DD-PBE0 run on oxygen vacancy (V_O) in low-density amorphous InGaZnO4 (ρ = 5.53 g/cm³), 168-atom sample no. 7, Fermi level at the conduction band minimum, against ½O2 (remark: a learned potential made the glass; not checked against measurements) finished: formation energy at the most stable site (charge +2) = 3.33 eV
HISS run on interstitial H in amorphous In-Ga-Zn oxide (In:Ga:Zn = 2:1:2), 161-atom sample no. 1, Fermi level at the conduction band minimum, against ½H2 (remark: a learned potential made the glass; not checked against measurements) finished: formation energy at the most stable site (charge +1) = -0.69 eV, formation energy at the most stable site (charge -1, counting only the hydride at -1) = 0.77 eV
HISS run on an O vacancy in amorphous In-Ga-Zn oxide (In:Ga:Zn = 3:1:1), 168-atom sample no. 4, Fermi level at the conduction band minimum, against ½O2 (remark: a learned potential made the glass; not checked against measurements) finished: formation energy at the most stable site (charge +2) = 2.90 eV, formation energy at the most stable site (charge 0) = 2.81 eV
HSE06 (relaxed in HSE06) run on H interstitial in amorphous Ga-Zn-O (Ga:Zn = 2:1), 168-atom sample no. 8, Fermi level at the conduction band minimum, against ½H2 (remark: a learned potential made the glass; not checked against measurements) finished: formation energy at the most stable site (charge +1) = -0.19 eV, formation energy at the most stable site (charge -1, counting only the hydride at -1) = -0.05 eV
HISS run on interstitial H in amorphous In-Ga-Zn oxide (In:Ga:Zn = 1:3:6), 154-atom sample no. 7, Fermi level at the conduction band minimum, against ½H2 (remark: a learned potential made the glass; not checked against measurements) finished: formation energy at the most stable site (charge +1) = -0.23 eV, formation energy at the most stable site (charge -1, counting only the hydride at -1) = -0.29 eV
HISS run on V_O in amorphous Ga-Zn-O (Ga:Zn = 1:5 at. ratio), 150-atom sample no. 7, Fermi level at the conduction band minimum, against ½O2 (remark: a learned potential made the glass; not checked against measurements) finished: formation energy at the most stable site (charge 0) = 3.03 eV
HSE06 (relaxed in HSE06) run on V_O in amorphous In-Zn-O (In:Zn = 1:1 at. ratio), 162-atom sample no. 4, Fermi level at the conduction band minimum, against ½O2 (remark: a learned potential made the glass; not checked against measurements) finished: formation energy at the most stable site (charge +2) = 1.34 eV, formation energy at the most stable site (charge 0) = 1.96 eV
HSE06 run on V_O in amorphous In-Ga-O (In:Ga = 1:1 at. ratio), 180-atom sample no. 1, Fermi level at the conduction band minimum, against ½O2 (remark: a learned potential made the glass; not checked against measurements; corrected for the glass's own relaxation) finished: formation energy at the most stable site (charge +2) = 1.69 eV
DD-PBE0 run on interstitial H in amorphous In-Zn oxide (In:Zn = 1:5), 150-atom sample no. 4, Fermi level at the conduction band minimum, against ½H2 (remark: a learned potential made the glass; not checked against measurements) finished: formation energy at the most stable site (charge +1) = -0.82 eV, formation energy at the most stable site (charge -1, counting only the hydride at -1) = 0.35 eV
HISS run on O vacancy in amorphous In–Ga–Zn–O with a cation ratio In:Ga:Zn of 4:2:3, mean over samples, Fermi level at the conduction band minimum, against ½O2 (remark: a learned potential made the glass; not checked against measurements) finished: formation energy at the most stable site (charge +2) = 2.77 eV, formation energy at the most stable site (charge 0) = 2.78 eV
HSE06 (relaxed in HSE06) run on V_O in amorphous In-Zn-O (In:Zn = 2:1 at. ratio), 168-atom sample no. 3, Fermi level at the conduction band minimum, against ½O2 (remark: a learned potential made the glass; not checked against measurements) finished: formation energy at the most stable site (charge 0) = 2.01 eV
r2SCAN run on an O vacancy in amorphous In-Ga-Zn oxide (In:Ga:Zn = 2:1:3), 162-atom sample no. 1, Fermi level at the conduction band minimum, against ½O2 (remark: a learned potential made the glass; not checked against measurements; the neutral vacancy may ionise in a larger cell) finished: formation energy at the most stable site (charge 0) = 2.39 eV
HSE06 run on interstitial H in amorphous In2O3, 180-atom sample no. 6, Fermi level at the conduction band minimum, against ½H2 (remark: a learned potential made the glass; not checked against measurements; includes a lasting rearrangement of the glass) finished: formation energy at the most stable site (charge -1, as a hydroxyl beside two trapped electrons) = 0.55 eV
r2SCAN run on H interstitial in amorphous In-Zn-O (In:Zn = 1:2), 156-atom sample no. 7, Fermi level at the conduction band minimum, against ½H2 (remark: a learned potential made the glass; not checked against measurements; corrected for the glass's own relaxation) finished: formation energy at the most stable site (charge +1) = -1.40 eV
HSE06 run on H interstitial in amorphous In-Ga-O (In:Ga = 1:5), 180-atom sample no. 3, Fermi level at the conduction band minimum, against ½H2 (remark: a learned potential made the glass; not checked against measurements; includes a lasting rearrangement of the glass) finished: formation energy at the most stable site (charge -1, as a hydroxyl beside two trapped electrons) = 0.36 eV
HSE06 run on O vacancy in amorphous In–Ga–Zn–O with a cation ratio In:Ga:Zn of 5:1:3, 168-atom sample no. 5, Fermi level at the conduction band minimum, against ½O2 (remark: a learned potential made the glass; not checked against measurements; corrected for the glass's own relaxation) finished: formation energy at the most stable site (charge 0) = 2.17 eV